When ruthenium substituting for aluminum in α-Al2O3 [No. 167] (charge 0, spin 1/2, about C3 symmetry, nucleus: O with 4 Al at 1.84 to 1.98 Å, 3.84 Å from the atom with the most spin, mean of 3 alike) is calculated with hybrid DFT (HSE06), the isotropic ¹⁷O hyperfine coupling a is -1.24 MHz, the axial ¹⁷O hyperfine coupling b (A∥ = a + 2b) is -0.41 MHz, the quadrupole coupling eQVzz/h of ¹⁷O is 2.29 MHz, the field-gradient asymmetry η is 0.42, the net spin on the atom (in its Voronoi cell) is 0.001 electrons and the net p spin on the atom (in its PAW sphere) is 0.001 electrons.
We ran hybrid DFT (HSE06) on the titanium–oxygen complex (Ti_Zr–O_i) in monoclinic ZrO2 (charge +1, spin 1/2, about C1 symmetry, nucleus: O with 2 Zr at 2.06 to 2.08 Å and 1 Ti at 2.10 Å, 3.2 Å from the atom with the most spin) and found that its isotropic ¹⁷O hyperfine coupling a is -4.25 MHz, its axial ¹⁷O hyperfine coupling b (A∥ = a + 2b) is -2.87 MHz, its net spin on the atom (in its Voronoi cell) is 0.016 electrons, its net s spin on the atom (in its PAW sphere) is 0.001 electrons and its net p spin on the atom (in its PAW sphere) is 0.014 electrons.
We ran hybrid DFT (HSE06) on the scandium–vacancy complex (Sc_Hf–V_O) in Hf1 O4 Zr1 [No. 7] (polar orthorhombic phase, Hf and Zr in alternate (001) planes, charge +2, spin 1/2, on the O site with 2 Hf and 1 Zr at a mean 2.11 Å, about C1 symmetry, nucleus: O with 2 Zr at 2.02 to 2.30 Å and 1 Hf at 2.11 Å, 2.54 Å from the atom with the most spin) and found that its isotropic ¹⁷O hyperfine coupling a is -16.5 MHz, its axial ¹⁷O hyperfine coupling b (A∥ = a + 2b) is -18.4 MHz, its net spin on the atom (in its Voronoi cell) is 0.107 electrons, its net s spin on the atom (in its PAW sphere) is 0.003 electrons and its net p spin on the atom (in its PAW sphere) is 0.096 electrons.
We ran r²SCAN on HSE06 geometries on the silicon–copper complex (Si_Hf–Cu_i) in baddeleyite-type HfO2 (charge 0, spin 1/2, about C1 symmetry, nucleus: O with 1 Si at 1.64 Å and 2 Hf at 2.08 to 2.19 Å, 3.1 Å from the atom with the most spin) (remark: in a test radical the isotropic part was over 25% off the all-electron value) and found that its isotropic ¹⁷O hyperfine coupling a is -38.2 MHz and its axial ¹⁷O hyperfine coupling b (A∥ = a + 2b) is -5.55 MHz.
We ran PBEsol on HSE06 geometries on the aluminum–fluorine complex (Al_Ge–F_O) in α-quartz GeO2 (charge +1, spin 1/2, about C1 symmetry, nucleus: O with 1 Al at 1.69 Å and 1 Ge at 1.73 Å, 2.76 Å from the atom with the most spin) (remark: HSE06, which gave the structure, may spread the hole too far) and found that its isotropic ¹⁷O hyperfine coupling a is -6.15 MHz, its axial ¹⁷O hyperfine coupling b (A∥ = a + 2b) is -22.1 MHz, its quadrupole coupling eQVzz/h of ¹⁷O is -4.72 MHz and its net spin on the atom (in its Voronoi cell) is 0.145 electrons.
We ran hybrid DFT (HSE06) on manganese substituting for titanium in anatase (TiO2) (charge +1, spin 2, about Cs symmetry, nucleus: O with 3 Ti at 1.92 to 2.00 Å, 4.27 Å from the atom with the most spin, mean of 2 alike) (remark: a lower, rearranged state exists; a state with opposed spins is lower; the ground state is unsure) and found that its isotropic ¹⁷O hyperfine coupling a is -2.04 MHz, its axial ¹⁷O hyperfine coupling b (A∥ = a + 2b) is -1.63 MHz, its quadrupole coupling eQVzz/h of ¹⁷O is -1.17 MHz, its field-gradient asymmetry η is 0.81, its net spin on the atom (in its Voronoi cell) is 0.034 electrons and its net s spin on the atom (in its PAW sphere) is 0.001 electrons.
When calcium substituting for gallium in beta-Ga2O3 [No. 12] (charge +1, spin 1, on the Ga site with 6 O at a mean 2.00 Å, about C1 symmetry, nucleus: O with 3 Ga at 1.91 to 2.06 Å, 4.92 Å from the atom with the most spin) is calculated with DD-PBE0 on HSE06 geometries, the isotropic ¹⁷O hyperfine coupling a is -38.0 MHz, the axial ¹⁷O hyperfine coupling b (A∥ = a + 2b) is -31.4 MHz, the quadrupole coupling eQVzz/h of ¹⁷O is -2.49 MHz and the net spin on the atom (in its Voronoi cell) is 0.382 electrons.
When Pd on Zn's site in wurtzite ZnO [P63mc] (charge +2, spin 1, about C3v symmetry, nucleus: O with 3 Zn at 2.00 to 2.01 Å and 1 Pd at 2.01 Å, 2.01 Å from the atom with the most spin) is calculated with DD-PBE0 on HSE06 geometries, the isotropic ¹⁷O hyperfine coupling a is -0.54 MHz, the axial ¹⁷O hyperfine coupling b (A∥ = a + 2b) is 1.69 MHz, the quadrupole coupling eQVzz/h of ¹⁷O is -5.13 MHz and the net spin on the atom (in its Voronoi cell) is -0.023 electrons.
When the aluminum–lithium complex (Al_Si–Li_i) in low quartz (SiO2) (charge -1, spin 1/2, about C1 symmetry, nucleus: O with 2 Si at 1.66 to 1.73 Å and 1 Li at 1.83 Å, 1.73 Å from the atom with the most spin) is calculated with hybrid DFT (HSE06) (remark: this charge is never the stable one), the isotropic ¹⁷O hyperfine coupling a is -158 MHz, the axial ¹⁷O hyperfine coupling b (A∥ = a + 2b) is -29.8 MHz, the net spin on the atom (in its Voronoi cell) is 0.177 electrons, the net s spin on the atom (in its PAW sphere) is 0.017 electrons and the net p spin on the atom (in its PAW sphere) is 0.127 electrons.
We ran PBEsol on HSE06 geometries on the boron–yttrium complex (B_Si–Y_Hf) in tetragonal Hf1 O4 Si1 [No. 141] (charge -1, spin 1/2, about Cs symmetry, nucleus: O with 1 B at 1.49 Å and 2 Hf at 2.21 to 2.45 Å, 2.04 Å from the atom with the most spin) and found that its isotropic ¹⁷O hyperfine coupling a is -43.8 MHz, its axial ¹⁷O hyperfine coupling b (A∥ = a + 2b) is -68.7 MHz and its net spin on the atom (in its Voronoi cell) is 0.436 electrons.
When technetium substituting for tin in rutile SnO2 [No. 136] (charge 0, spin 3/2, about D2h symmetry, nucleus: O with 3 Sn at 2.06 to 2.07 Å, 3.81 Å from the atom with the most spin, mean of 4 alike) is calculated with hybrid DFT (HSE06), the isotropic ¹⁷O hyperfine coupling a is -1.90 MHz, the axial ¹⁷O hyperfine coupling b (A∥ = a + 2b) is -0.29 MHz, the quadrupole coupling eQVzz/h of ¹⁷O is 6.63 MHz, the field-gradient asymmetry η is 0.10, the net spin on the atom (in its Voronoi cell) is 0.005 electrons and the net s spin on the atom (in its PAW sphere) is 0.001 electrons.
When the aluminum–germanium complex (Al_Y–Ge_Y) in cubic Y2O3 (charge 0, spin 1/2, on the Y site with 6 O at a mean 2.28 Å and the Y site with 6 O at a mean 2.28 Å, about C1 symmetry, nucleus: O with 1 Ge at 1.86 Å and 3 Y at 2.36 to 2.47 Å, 1.86 Å from the atom with the most spin) is calculated with r²SCAN on HSE06 geometries (remark: this charge is never the stable one; in a test radical the isotropic part was over 25% off the all-electron value), the isotropic ¹⁷O hyperfine coupling a is -34.9 MHz and the axial ¹⁷O hyperfine coupling b (A∥ = a + 2b) is -10.0 MHz.